DFT results

Dy2O3 (dysprosium sesquioxide) [Ia-3], B interstitial defect (B(i)) / DD-RSH-CAM / distance from the B atom to its nearest neighbour, O (charge -2) 1.44 Å